amorphous InGaZnO4, O atom (bonded to 1 In, 1 Ga and 1 Zn; 3.22 Å from the defect) at an O vacancy with one H 2.2 Å away (charge -1; as H on metal; the missing O was bonded to 1 Ga and 2 Zn; the metals nearest to the vacant site are Zn at 1.6 Å, Ga at 1.7 Å, Zn at 1.7 Å, Zn at 2.7 Å and Zn at 3.3 Å); DFT (r2SCAN) (remark: not checked against measurements; a learned potential made the glass; it may ionize in a larger cell; metals trap two of the electrons, and in HSE06 such forms are almost never as stable as charge +1; without the cell's charged background, about 0.2 eV higher per unit of positive charge; with the core hole its sign may differ); initial-state O 1s binding-energy shift (relative to its element's mean in the defect-free film): -0.48 eV; initial-state O 1s binding-energy shift (relative to the same atom without the defect): -0.29 eV
In-Zn-O in the amorphous phase (In:Zn at. ratio 2:1), O atom (bonded to 4 In; 2.98 Å from the defect) at interstitial H (charge +1; as a hydroxyl; nearest metals In at 2.5 Å, In at 2.6 Å, Zn at 2.7 Å, In at 2.8 Å and Zn at 2.9 Å); DFT (r2SCAN) (remark: not checked against measurements; a learned potential made the glass; without the cell's charged background, about 0.2 eV higher per unit of positive charge; with the core hole its sign may differ); initial-state O 1s binding-energy shift (relative to its element's mean in the defect-free film): 0.43 eV; initial-state O 1s binding-energy shift (relative to the same atom without the defect): 0.13 eV
amorphous In2O3, O atom (bonded to 4 In; 2.87 Å from the defect) at interstitial H (charge +1; as a hydroxyl; nearest metals In at 2.5 Å, In at 2.6 Å, In at 2.7 Å, In at 2.8 Å and In at 2.9 Å); DFT (r2SCAN) (remark: not checked against measurements; a learned potential made the glass; without the cell's charged background, about 0.2 eV higher per unit of positive charge; with the core hole its sign may differ); initial-state O 1s binding-energy shift (relative to its element's mean in the defect-free film): -0.05 eV; initial-state O 1s binding-energy shift (relative to the same atom without the defect): 0.06 eV
In-Ga-O in the amorphous phase (In:Ga at. ratio 3:1), O atom (bonded to 3 In and 1 Ga; 3.12 Å from the defect) at an O vacancy with one H 2.6 Å away (charge -1; as H on metal; the missing O was bonded to 3 In; the metals nearest to the vacant site are In at 1.6 Å, In at 2.2 Å, In at 2.5 Å, In at 2.8 Å and Ga at 3.0 Å); DFT (r2SCAN) (remark: not checked against measurements; a learned potential made the glass; it may ionize in a larger cell; metals trap two of the electrons, and in HSE06 such forms are almost never as stable as charge +1; without the cell's charged background, about 0.2 eV higher per unit of positive charge; with the core hole its sign may differ); initial-state O 1s binding-energy shift (relative to its element's mean in the defect-free film): 0.16 eV; initial-state O 1s binding-energy shift (relative to the same atom without the defect): -0.44 eV
amorphous Ga-Zn oxide (Ga:Zn = 2:1), O atom (bonded to 2 Ga and 1 Zn; 3.76 Å from the defect) at interstitial H (charge -1; as a hydroxyl; nearest metals Zn at 2.4 Å, Ga at 2.4 Å, Ga at 2.4 Å, Zn at 2.5 Å and Ga at 2.6 Å); DFT (r2SCAN) (remark: not checked against measurements; a learned potential made the glass; metals trap two of the electrons; includes a lasting rearrangement of the glass; without the cell's charged background, about 0.2 eV higher per unit of positive charge; with the core hole its sign may differ); initial-state O 1s binding-energy shift (relative to its element's mean in the defect-free film): -0.07 eV; initial-state O 1s binding-energy shift (relative to the same atom without the defect): 0.08 eV
In-Ga-Zn oxide (amorphous, 10:1:1 metal atomic ratio), O atom (bonded to 3 In and 1 Zn; to 3 In without the defect; 3.63 Å from the defect) at interstitial H (charge -1; as a hydroxyl; nearest metals In at 2.5 Å, In at 2.7 Å, In at 2.8 Å, Ga at 2.8 Å and Ga at 2.9 Å); DFT (r2SCAN) (remark: not checked against measurements; a learned potential made the glass; it may ionize in a larger cell; metals trap two of the electrons, and in HSE06 such forms are almost never as stable as charge +1; without the cell's charged background, about 0.2 eV higher per unit of positive charge; with the core hole its sign may differ); initial-state O 1s binding-energy shift (relative to its element's mean in the defect-free film): -0.16 eV; initial-state O 1s binding-energy shift (relative to the same atom without the defect): -0.12 eV
amorphous In-Ga-Zn oxide (In:Ga:Zn = 2:1:3), O atom (bonded to 2 Ga and 1 Zn; 3.07 Å from the defect) at an O vacancy holding one H (charge +1; as H on metal; the missing O was bonded to 2 In and 2 Zn; nearest metals Zn at 2.0 Å, In at 2.3 Å, In at 2.3 Å, Zn at 3.0 Å and Zn at 3.1 Å); DFT (r2SCAN) (remark: not checked against measurements; a learned potential made the glass; without the cell's charged background, about 0.2 eV higher per unit of positive charge; with the core hole its sign may differ); initial-state O 1s binding-energy shift (relative to its element's mean in the defect-free film): 0.36 eV; initial-state O 1s binding-energy shift (relative to the same atom without the defect): 0.18 eV
amorphous In-Ga-Zn oxide (In:Ga:Zn = 2:3:1), O atom (bonded to 3 Ga; 2.53 Å from the defect) at an O vacancy (charge +2; the missing O was bonded to 2 In, 1 Ga and 1 Zn; nearest metals In at 2.1 Å, Ga at 2.2 Å, In at 2.3 Å, Zn at 2.6 Å and In at 3.2 Å); DFT (r2SCAN) (remark: not checked against measurements; a learned potential made the glass; without the cell's charged background, about 0.2 eV higher per unit of positive charge; with the core hole its sign may differ); initial-state O 1s binding-energy shift (relative to its element's mean in the defect-free film): 0.76 eV; initial-state O 1s binding-energy shift (relative to the same atom without the defect): 0.54 eV
In-Ga-Zn oxide (amorphous, 1:4:1 metal atomic ratio), O atom (bonded to 3 Ga and 1 Zn; 2.97 Å from the defect) at an O vacancy (charge 0; the missing O was bonded to 2 Ga; nearest metals Ga at 1.7 Å, Ga at 1.7 Å, Zn at 2.7 Å, Ga at 2.9 Å and Zn at 3.1 Å); DFT (r2SCAN) (remark: not checked against measurements; a learned potential made the glass; with the core hole its sign may differ); initial-state O 1s binding-energy shift (relative to its element's mean in the defect-free film): 0.54 eV; initial-state O 1s binding-energy shift (relative to the same atom without the defect): 0.21 eV
amorphous Ga-Zn oxide (Ga:Zn = 1:2), O atom (bonded to 1 Ga and 3 Zn; 2.92 Å from the defect) at an O vacancy (charge 0; the missing O was bonded to 4 Zn; nearest metals Zn at 1.7 Å, Zn at 1.8 Å, Zn at 2.0 Å, Zn at 3.1 Å and Zn at 3.3 Å); DFT (r2SCAN) (remark: not checked against measurements; a learned potential made the glass; with the core hole its sign may differ); initial-state O 1s binding-energy shift (relative to its element's mean in the defect-free film): 0.42 eV; initial-state O 1s binding-energy shift (relative to the same atom without the defect): -0.22 eV
In-Ga-O in the amorphous phase (In:Ga at. ratio 1:1), O atom (bonded to 2 In and 2 Ga; 2.99 Å from the defect) at an O vacancy with one H 3.0 Å away (charge +1; as H on metal; the missing O was bonded to 2 In and 2 Ga; the metals nearest to the vacant site are In at 2.2 Å, Ga at 2.4 Å, Ga at 2.4 Å, In at 2.8 Å and Ga at 3.4 Å); DFT (r2SCAN) (remark: not checked against measurements; a learned potential made the glass; without the cell's charged background, about 0.2 eV higher per unit of positive charge; with the core hole its sign may differ); initial-state O 1s binding-energy shift (relative to its element's mean in the defect-free film): 0.17 eV; initial-state O 1s binding-energy shift (relative to the same atom without the defect): -0.05 eV
Ga-Zn-O in the amorphous phase (Ga:Zn at. ratio 5:1), O atom (bonded to 2 Ga and 2 Zn; to 1 Ga and 2 Zn without the defect; 3.28 Å from the defect) at interstitial H (charge +1; as a hydroxyl; nearest metals Ga at 2.4 Å, Ga at 2.4 Å, Ga at 2.6 Å, Zn at 2.7 Å and Zn at 3.1 Å); DFT (r2SCAN) (remark: not checked against measurements; a learned potential made the glass; without the cell's charged background, about 0.2 eV higher per unit of positive charge; with the core hole its sign may differ); initial-state O 1s binding-energy shift (relative to its element's mean in the defect-free film): -0.55 eV; initial-state O 1s binding-energy shift (relative to the same atom without the defect): 0.44 eV
In-Zn-O in the amorphous phase (In:Zn at. ratio 5:1), O atom (bonded to 4 In; 3.10 Å from the defect) at an O vacancy (charge 0; the missing O was bonded to 3 In; nearest metals In at 1.7 Å, In at 1.8 Å, In at 2.1 Å, In at 3.5 Å and In at 3.8 Å); DFT (r2SCAN) (remark: not checked against measurements; a learned potential made the glass; it may ionize in a larger cell; with the core hole its sign may differ); initial-state O 1s binding-energy shift (relative to its element's mean in the defect-free film): -0.24 eV; initial-state O 1s binding-energy shift (relative to the same atom without the defect): 0.07 eV
Ga-Zn-O in the amorphous phase (Ga:Zn at. ratio 1:1), O atom (bonded to 2 Ga and 1 Zn; 2.58 Å from the defect) at an O vacancy holding two H (charge 0; as two H on metals; the missing O was bonded to 2 Ga and 1 Zn; nearest metals Ga at 1.7 Å, Ga at 2.0 Å, Zn at 2.4 Å, Zn at 3.0 Å and Zn at 3.3 Å); DFT (r2SCAN) (remark: not checked against measurements; a learned potential made the glass; with the core hole its sign may differ); initial-state O 1s binding-energy shift (relative to its element's mean in the defect-free film): -0.46 eV; initial-state O 1s binding-energy shift (relative to the same atom without the defect): -0.01 eV
In-Ga-Zn oxide (amorphous, 1:2:1 metal atomic ratio), O atom (of a hydroxyl; neighbours In at 2.17 Å (which has 5 O), In at 2.26 Å (6 O), Zn at 2.26 Å (5 O); H at 0.971 Å; 0.97 Å from the defect) at interstitial H (charge +1; as a hydroxyl; nearest metals In at 2.6 Å, Zn at 2.7 Å, In at 2.8 Å, Zn at 2.9 Å and In at 3.0 Å); DFT (r2SCAN) (remark: not checked against measurements; a learned potential made the glass; without the cell's charged background, about 0.2 eV higher per unit of positive charge; with the core hole its sign may differ); initial-state O 1s binding-energy shift (relative to its element's mean in the defect-free film): 1.00 eV; initial-state O 1s binding-energy shift (relative to the same atom without the defect): 1.59 eV
In-Ga-O in the amorphous phase (In:Ga at. ratio 1:5), O atom (bonded to 2 Ga; 3.91 Å from the defect) at an O vacancy holding two H (charge +2; as one H on metal and a hydroxyl; the missing O was bonded to 3 Ga; nearest metals Ga at 1.8 Å, Ga at 2.1 Å, Ga at 2.1 Å, Ga at 3.1 Å and Ga at 3.6 Å); DFT (r2SCAN) (remark: not checked against measurements; a learned potential made the glass; without the cell's charged background, about 0.2 eV higher per unit of positive charge; with the core hole its sign may differ); initial-state O 1s binding-energy shift (relative to its element's mean in the defect-free film): -0.36 eV; initial-state O 1s binding-energy shift (relative to the same atom without the defect): 0.04 eV
In-Ga-Zn oxide (amorphous, 1:3:2 metal atomic ratio), O atom (bonded to 2 In, 1 Ga and 1 Zn; to 2 In and 1 Ga without the defect; 3.89 Å from the defect) at interstitial H (charge -1; as a hydroxyl; nearest metals Ga at 2.3 Å, Zn at 2.4 Å, Zn at 2.7 Å, In at 2.8 Å and Ga at 2.8 Å); DFT (r2SCAN) (remark: not checked against measurements; a learned potential made the glass; metals trap two of the electrons, and in HSE06 such forms are almost never as stable as charge +1; includes a lasting rearrangement of the glass; without the cell's charged background, about 0.2 eV higher per unit of positive charge; with the core hole its sign may differ); initial-state O 1s binding-energy shift (relative to its element's mean in the defect-free film): 0.16 eV; initial-state O 1s binding-energy shift (relative to the same atom without the defect): -0.19 eV
amorphous Ga2O3, O atom (bonded to 4 Ga; 2.99 Å from the defect) at interstitial H (charge +1; as a hydroxyl; nearest metals Ga at 2.3 Å, Ga at 2.6 Å, Ga at 2.7 Å, Ga at 2.7 Å and Ga at 2.9 Å); DFT (r2SCAN) (remark: not checked against measurements; a learned potential made the glass; without the cell's charged background, about 0.2 eV higher per unit of positive charge; with the core hole its sign may differ); initial-state O 1s binding-energy shift (relative to its element's mean in the defect-free film): -0.19 eV; initial-state O 1s binding-energy shift (relative to the same atom without the defect): 0.17 eV
In-Ga-Zn oxide (amorphous, 3:1:1 metal atomic ratio), O atom (bonded to 3 In; 2.83 Å from the defect) at an O vacancy (charge 0; the missing O was bonded to 2 In and 1 Ga; nearest metals In at 1.4 Å, Ga at 1.8 Å, In at 2.9 Å, In at 3.3 Å and Zn at 3.5 Å); DFT (r2SCAN) (remark: not checked against measurements; a learned potential made the glass; includes a lasting rearrangement of the glass; with the core hole its sign may differ); initial-state O 1s binding-energy shift (relative to its element's mean in the defect-free film): -0.21 eV; initial-state O 1s binding-energy shift (relative to the same atom without the defect): -0.02 eV
amorphous In-Zn oxide (In:Zn = 1:2), O atom (bonded to 2 In and 2 Zn; 2.72 Å from the defect) at interstitial H (charge -1; as H on metal; nearest metals In at 1.9 Å, Zn at 2.0 Å, In at 2.2 Å, In at 3.2 Å and In at 3.2 Å); DFT (r2SCAN) (remark: not checked against measurements; a learned potential made the glass; usually not the lowest form at this charge; without the cell's charged background, about 0.2 eV higher per unit of positive charge; with the core hole its sign may differ); initial-state O 1s binding-energy shift (relative to its element's mean in the defect-free film): -0.34 eV; initial-state O 1s binding-energy shift (relative to the same atom without the defect): -0.18 eV
In-Ga-Zn oxide (amorphous, 2:1:2 metal atomic ratio), O atom (bonded to 1 In, 1 Ga and 2 Zn; 2.97 Å from the defect) at an O vacancy holding two H (charge 0; as two H on metals; the missing O was bonded to 2 In and 1 Zn; nearest metals Zn at 2.0 Å, In at 2.1 Å, Zn at 2.9 Å, In at 3.1 Å and Zn at 3.4 Å); DFT (r2SCAN) (remark: not checked against measurements; a learned potential made the glass; includes a lasting rearrangement of the glass; with the core hole its sign may differ); initial-state O 1s binding-energy shift (relative to its element's mean in the defect-free film): 0.10 eV; initial-state O 1s binding-energy shift (relative to the same atom without the defect): -0.31 eV
In-Zn-O in the amorphous phase (In:Zn at. ratio 1:5), O atom (bonded to 4 Zn; 3.90 Å from the defect) at interstitial H (charge +1; as a hydroxyl; nearest metals Zn at 2.4 Å, Zn at 2.4 Å, Zn at 2.6 Å, Zn at 2.6 Å and In at 2.7 Å); DFT (r2SCAN) (remark: not checked against measurements; a learned potential made the glass; without the cell's charged background, about 0.2 eV higher per unit of positive charge; with the core hole its sign may differ); initial-state O 1s binding-energy shift (relative to its element's mean in the defect-free film): -0.02 eV; initial-state O 1s binding-energy shift (relative to the same atom without the defect): 0.12 eV
In-Ga-Zn oxide (amorphous, 3:2:1 metal atomic ratio), O atom (bonded to 2 In and 1 Ga; 3.96 Å from the defect) at an O vacancy (charge 0; the missing O was bonded to 1 In, 2 Ga and 1 Zn; nearest metals Ga at 1.8 Å, In at 1.8 Å, Zn at 2.5 Å, Ga at 2.5 Å and Ga at 3.5 Å); DFT (r2SCAN) (remark: not checked against measurements; a learned potential made the glass; with the core hole its sign may differ); initial-state O 1s binding-energy shift (relative to its element's mean in the defect-free film): -0.59 eV; initial-state O 1s binding-energy shift (relative to the same atom without the defect): 0.05 eV
In-Ga-Zn oxide (amorphous, 3:1:2 metal atomic ratio), O atom (bonded to 2 In and 1 Ga; 3.40 Å from the defect) at two interstitial H from a split H2 (charge 0; as one H on metal and a hydroxyl; the metals nearest to either H are Zn at 1.6 Å, Zn at 1.9 Å, Ga at 2.3 Å, Zn at 2.5 Å and In at 2.7 Å); DFT (r2SCAN) (remark: not checked against measurements; a learned potential made the glass; includes a lasting rearrangement of the glass; with the core hole its sign may differ); initial-state O 1s binding-energy shift (relative to its element's mean in the defect-free film): -0.08 eV; initial-state O 1s binding-energy shift (relative to the same atom without the defect): 0.21 eV